Simulation summary

Formula & Symmetry & Case & Functional & Result \\
\hline
Li2TaSbO6 & R3 & - & DFT-PBEsol & computed width of the largest electronic gap close to E_F 3.116 eV; computed energy gap between occupied and unoccupied states 3.116 eV \\
ScGa3Al2N6 & Cm & - & DFT-PBEsol & ε_∞ (isotropic average) 5.635; n_∞ (orientational average) 2.374 \\
IrPdSi2 & Pmn21 & (100) surface, 7.0 Å film & PET-MAD-S 1.6 (machine-learned potential) & γ_surf 1.9 J/m² \\
(0 0 1)-oriented rock-salt zirconium nitride surface & - & thickness t = 11.5 Å & revPBE & electronic density of states near the Fermi level (within about 0.2 eV) 0.337 states/eV per atom \\
Si4CGe3 & R3m & - & AM05 & electronic density of states near the Fermi level (within about 0.4 eV) 0.075 states/eV per atom \\
(10-10)-oriented ZrTaC2 surface & R-3m & thickness t = 4.6 Å & DFT-PBEsol & electron work function 4.2 eV \\
silver(II,III) oxide (Ag3O4) & P21/c & (0 1 0)-oriented surface, thickness t = 9.3 Å & DFT-PBE & electronic density of states near the Fermi level (within about 0.2 eV) 0.655 states/eV per atom \\
indium phosphide (InP) & I-4m2 & Zn_In, +2% biaxial strain in the (001) plane, 1/16 doping & MACE-MPA-0+D3(BJ) (machine-learned potential) & substitution energy 0.0 eV \\